Simulation summary

ErMgF5 (space group P2_1/m) by DFT (r2SCAN) => cell volume per atom 14.5 Å³ per atom
Ba3AgCoFeO8 (space group Cm) by r2SCAN+U => cell volume per atom 15.6 Å³ per atom